{"formula": "In2AlTeSe2", "sg": "Cm", "case": "-3% biaxial strain in the (001) plane", "xc": "LDA", "harmonic mean of the directional hole effective masses [m_e]": 0.319}
{"formula": "magnesium mercury zinc telluride (Mg2HgZnTe4)", "sg": "R3m", "xc": "r2SCAN", "harmonic mean of the directional hole effective masses [m_e]": 0.240}
{"formula": "cesium sodium lithium bromide (Cs2NaLi2Br5)", "sg": "P1", "xc": "r2SCAN", "harmonic mean of the directional hole effective masses [m_e]": 1.976}
{"formula": "Li3VSSe3", "sg": "R3m", "xc": "HSE06", "remark": "doubtful", "harmonic mean of the directional hole effective masses [m_e]": 1.518}
{"formula": "ordered ZnS0.2Te0.8", "sg": "Imm2", "xc": "r2SCAN", "harmonic mean of the directional hole effective masses [m_e]": 0.379}
{"formula": "ordered Mg0.8Zn0.2Se", "sg": "R-3m", "xc": "PBEsol", "harmonic mean of the directional hole effective masses [m_e]": 0.575}
{"formula": "ordered ZnSe0.5Te0.5", "sg": "Cm", "xc": "LDA", "harmonic mean of the directional hole effective masses [m_e]": 0.175}
{"formula": "cadmium lead oxide (CdPbO2)", "sg": "Pmm2", "case": "at 8 GPa", "xc": "r²SCAN+D3(BJ)", "remark": "doubtful", "harmonic mean of the directional hole effective masses [m_e]": 1.690}
{"formula": "C18H10Cl2O2S2", "sg": "P-1", "case": "at 2 GPa", "xc": "rVV10", "remark": "doubtful", "harmonic mean of the directional hole effective masses [m_e]": 3.504}
{"formula": "K3AsS4", "sg": "I-43m", "case": "on the lattice of Rb3AsS4", "xc": "r2SCAN", "harmonic mean of the directional hole effective masses [m_e]": 1.760}
{"formula": "Na2BePbP2", "sg": "P3m1", "xc": "PBEsol", "remark": "doubtful: the gap is so narrow that the bands may be inverted", "harmonic mean of the directional hole effective masses [m_e]": 0.258}
{"formula": "NaBaAgHfS4", "sg": "P-42_1m", "xc": "PBEsol", "harmonic mean of the directional hole effective masses [m_e]": 1.772, "total energy with respect to the I-4-ordered phase [meV atom⁻¹]": 11.61}
{"formula": "indium tin chromium chloride (InSnCrCl6)", "sg": "P3", "case": "+1.5% shear strain between [1-100] and [11-20]", "xc": "rVV10", "remark": "doubtful", "harmonic mean of the directional hole effective masses [m_e]": 2.607}
{"formula": "La3NOS2", "sg": "C2/m", "xc": "r2SCAN", "remark": "doubtful", "harmonic mean of the directional hole effective masses [m_e]": 3.293}
{"formula": "GaBiTe2", "sg": "R-3m", "xc": "GAM", "harmonic mean of the directional hole effective masses [m_e]": 0.155}
{"formula": "H4Hg2N2BrCl", "sg": "Pmm2", "case": "+2.4% biaxial strain in the (001) plane, other dimensions held", "xc": "PBEsol", "remark": "doubtful", "harmonic mean of the directional hole effective masses [m_e]": 0.853}
{"formula": "CaInNO", "sg": "Pca2_1", "xc": "PBEsol", "remark": "doubtful", "harmonic mean of the directional hole effective masses [m_e]": 2.283}
{"formula": "indium niobium oxide (InNbO4)", "sg": "P2/c", "xc": "LAK", "remark": "doubtful", "harmonic mean of the directional hole effective masses [m_e]": 2.068}
{"formula": "NaHS", "sg": "Aem2", "case": "on the lattice of AgHS", "xc": "LDA", "harmonic mean of the directional hole effective masses [m_e]": 1.020}
{"formula": "Pb3Sn2SeTe4", "sg": "Imm2", "xc": "r2SCAN", "harmonic mean of the directional hole effective masses [m_e]": 0.087}
{"formula": "C2H3N", "sg": "P21/c", "xc": "HSE06+D3(BJ)", "remark": "doubtful", "harmonic mean of the directional hole effective masses [m_e]": 6.936}
{"formula": "ZnIn4P4Se", "sg": "R3m", "xc": "r2SCAN", "harmonic mean of the directional hole effective masses [m_e]": 0.214}
{"formula": "C2As4O4Se3", "sg": "C2/c", "xc": "r²SCAN+D4", "remark": "doubtful", "harmonic mean of the directional hole effective masses [m_e]": 1.143}
{"formula": "RbKC2O2", "sg": "Cmcm", "case": "-1.5% uniaxial strain along [010]", "xc": "LDA", "remark": "doubtful", "harmonic mean of the directional hole effective masses [m_e]": 2.470}
{"formula": "C10H14O4Pt", "sg": "P-1", "xc": "GLLB-SC", "remark": "doubtful", "harmonic mean of the directional hole effective masses [m_e]": 2.719}
{"formula": "scheelite-type KTcO4", "case": "+0.8% biaxial strain in the (001) plane", "xc": "rSCAN", "remark": "doubtful", "harmonic mean of the directional hole effective masses [m_e]": 4.957}
{"formula": "ordered MgS0.25Se0.75", "sg": "Pmm2", "xc": "PBEsol", "remark": "doubtful", "harmonic mean of the directional hole effective masses [m_e]": 0.901}
{"formula": "Ga2AlB2N5", "sg": "R3m", "xc": "PBEsol", "harmonic mean of the directional hole effective masses [m_e]": 0.705, "median energy of optical transitions [eV]": 8.847}
{"formula": "WOBr4", "sg": "I4", "case": "-2.25% biaxial strain in the (001) plane, other dimensions held", "xc": "rev-vdW-DF2", "harmonic mean of the directional hole effective masses [m_e]": 0.598, "E_strain [meV atom⁻¹]": 3.324, "⟨σ∥⟩ (tension positive) [GPa]": -0.882}
{"formula": "thallium silver hydride (Tl3AgH4)", "sg": "Imm2", "xc": "HLE16", "harmonic mean of the directional hole effective masses [m_e]": 0.477}
{"formula": "SrSbS4", "sg": "P-1", "case": "+1.5% biaxial strain in the (001) plane", "xc": "PBEsol", "remark": "doubtful", "harmonic mean of the directional hole effective masses [m_e]": 1.022}
{"formula": "SbOBr", "sg": "P4/nmm", "case": "+4.5% biaxial strain in the (001) plane, other dimensions held", "xc": "vdW-DF-cx", "remark": "doubtful: it relaxed to a cell whose proportions differ from the given one's by over 8%", "harmonic mean of the directional hole effective masses [m_e]": 0.985, "E_strain [meV atom⁻¹]": 41.84, "⟨σ∥⟩ (tension positive) [GPa]": 6.668}